scalar-relativistic Hartree-Fock run on isolated neutral Sr–Au atom pair, lowest electronic state found, head-on collision, by centre-of-mass energy (remark: not checked against measurements) finished: distance of closest approach (at 1 eV) = 2.227 Å, distance of closest approach (at 3 eV) = 2.062 Å, distance of closest approach (at 10 eV) = 1.782 Å, distance of closest approach (at 30 eV) = 1.503 Å, distance of closest approach (at 100 eV) = 1.209 Å, distance of closest approach (at 300 eV) = 0.964 Å
r2SCAN+rVV10 run on hydroxylated α-Al2O3(0001) surface with 15.3 bridging OH groups per nm², band of the bend of OH bonded to two Al (the highest in wavenumber of 3 such; 8 modes per cell) at the reacting site before the step O-H* + MoOCl4 → O-MoOCl3* + HCl, 1.4 nm² cell (remark: not checked against measurements; less sure, as it couples to atoms that were held) finished: infrared intensity (per cell, field normal to the surface) = 58 km/mol
HSE06 run on C40 MoSi2, Ni interstitial defect (Ni_{i}) finished: distance from the Ni atom to its nearest neighbour, Si (charge 0) = 2.03 Å
r2SCAN with spin–orbit coupling run on WC-type MoP, r2SCAN structure finished: mean Fermi velocity = 7.04 ×10⁵ m/s
B2GP-PLYP-D3(BJ)//ωB97X-D3(BJ) run on gaseous IrMeCl, name: chloro(methyl)iridium (remark: not checked against measurements; a ground state's spin is unsure; not a one-electron transition, so may not be a spectrum's first strong band) finished: vertical ionization energy = 8.81 eV
ωB97M-V/C-PCM//B3LYP-D4 run on reaction in which HO2⁻ in water oxidizes the silicon–silicon bond of the Si model cluster SiF3-SiH3, 3 further explicit waters, etchant at 1 mol/L, multistep oxidation (remark: this method missed its lab check) finished: Gibbs energy barrier at 25 °C (largest rise from the reactants or any minimum reached first) = 70.3 kJ/mol, log10 of the Eyring rate per bond in s⁻¹ (25 °C, 1 mol/L of etchant) = 0.5
r2SCAN ΔSCF on HSE06 geometries run on a-SiO2-coated a-InGaZnO4, Zn atom (bonded to 4 O at 1.90 to 2.05 Å; 2.4 Å from the defect's centre; 3.8 Å into the amorphous InGaZnO4 from the interface) at interstitial H (charge +1; 6.0 Å into the amorphous InGaZnO4 from the interface) in a stack (remark: atoms' shifts narrowly missed their lab check; one small model of the interface) finished: core-level Zn 2p binding-energy shift (relative to the same atom without the defect) = 0.58 eV
RPBE//rev-vdW-DF2 run on reaction CHCHCHCHCH* + O* → CHCHCHCHC* + OH* on the Ru(10-11) surface finished: activation barrier from the separately adsorbed reactants = 1.26 eV